r2SCAN predicts that TaW (space group P$\bar{1}$) has a partial DOS of Ta 5d states at E$_F$ per eV and Ta atom of 0.78 and a partial DOS of W 5d states at E$_F$ per eV and W atom of 0.49. r2SCAN gives RuAl$_6$ (space group Cmcm) a partial DOS of Ru 4d states at E$_F$ per eV and Ru atom of 0.35 and a partial DOS of Al 3p states at E$_F$ per eV and Al atom of 0.18. r2SCAN predicts that Zr$_5$AgIn$_4$ (space group P4/mmm) has a partial DOS of Zr 4d states at E$_F$ per eV and Zr atom of 0.90, a partial DOS of Ag 4d states at E$_F$ per eV and Ag atom of 0.065, a partial DOS of In 5s states at E$_F$ per eV and In atom of 0.027 and a partial DOS of In 5p states at E$_F$ per eV and In atom of 0.14. r2SCAN gives LaIr$_2$SnP (space group P4/nmm) a partial DOS of La 5d states at E$_F$ per eV and La atom of 0.41, a partial DOS of La 4f states at E$_F$ per eV and La atom of 0.059, a partial DOS of Ir 5d states at E$_F$ per eV and Ir atom of 0.31, a partial DOS of Sn 5s states at E$_F$ per eV and Sn atom of 0.053, a partial DOS of Sn 5p states at E$_F$ per eV and Sn atom of 0.23 and a partial DOS of P 3p states at E$_F$ per eV and P atom of 0.21.